DFT results

According to vdW-DF-C09, NbInO2 (space group R-3m) (on the lattice of VInO2) has a density of states within about 0.2 eV of the Fermi level of 0.457 states/eV per atom and a mean Fermi velocity of 4.143 10⁵ m/s. At the r2SCAN level, AuZr₃ (space group Pm3̄n) (at the lattice parameters of Ti₃Au) shows a density of states within about 0.2 eV of the Fermi level of 0.774 states/eV per atom. At the r2SCAN level, VTi₄C₄ (space group I4/m) (at the lattice parameters of Ti₄HfC₄) shows a density of states within about 0.2 eV of the Fermi level of 0.528 states/eV per atom. At the mBEEF level, GaNi₂Co (space group P4/mmm) shows a density of states within about 0.2 eV of the Fermi level of 0.531 states/eV per atom, a mean Fermi velocity of 2.935 10⁵ m/s, a spin polarisation near the Fermi level of -59.84 % and a largest spin moment on one atom of 1.740 μB. According to vdW-DF-cx+U, Ru₂TbB₂ (space group I4/mmm) has a density of states within about 0.2 eV of the Fermi level of 1.204 states/eV per atom, a spin polarisation near the Fermi level of -50.50 % and a largest spin moment on one atom of 5.816 μB. According to PBEsol, AlPd₃ (space group Pm3̄m) (at the lattice parameters of Pd₃In) has a density of states within about 0.2 eV of the Fermi level of 0.882 states/eV per atom and a mean Fermi velocity of 3.224 10⁵ m/s. At the r2SCAN level, Zr2InAl (space group P4/mmm) (-1% biaxial strain in the (100) plane) shows a density of states within about 0.2 eV of the Fermi level of 0.633 states/eV per atom, a mean Fermi velocity of 4.220 10⁵ m/s, an energy relative to the unstrained cell of 2.802 meV/atom and a mean in-plane stress, positive in tension of -2.112 GPa. At the r²SCAN+D3(BJ)-ATM level, ZnAu₂Ba₂ (space group Immm) (at the lattice parameters of Ba₂Rh₂Zn) shows a density of states within about 0.2 eV of the Fermi level of 0.498 states/eV per atom. According to PBEsol, AuSn2 (space group Pnnm) has a density of states within about 0.2 eV of the Fermi level of 0.338 states/eV per atom. According to LDA, CrY₂N (space group R3̄m) (+3% biaxial (0001) strain at constant perpendicular cell length) has a density of states within about 0.2 eV of the Fermi level of 1.068 states/eV per atom, a mean Fermi velocity of 2.027 10⁵ m/s, a spin polarisation near the Fermi level of -15.50 % and a largest spin moment on one atom of 3.671 μB. According to HSE06, LiZn2GaPb (space group I-4m2) has a density of states within about 0.2 eV of the Fermi level of 0.247 states/eV per atom. At the PBEsol level, Pd₂Mg₃Ca₂ (space group C2/m) (+2% biaxial (001) strain at constant perpendicular cell length) shows a density of states within about 0.2 eV of the Fermi level of 0.516 states/eV per atom, an energy relative to the unstrained cell of 5.959 meV/atom and a mean in-plane stress, positive in tension of 2.026 GPa.